Calculated properties

[r²SCAN] an O vacancy near the interface of amorphous SiO2 on amorphous InGaZnO4 (model 2), 1.8 Å into the amorphous SiO2 from interface 2, total charge 0, reaction: the O vacancy + H2 → 2 H on its cations (remark: one path at one site in one model; not checked against measurements): initial-state energy relative to the isolated neutral site and gas-phase H2 = 0.00 eV, transition-state energy relative to the isolated neutral site and gas-phase H2 = 1.70 eV, E_FS − E(site⁰) − E(H2, gas) = -0.24 eV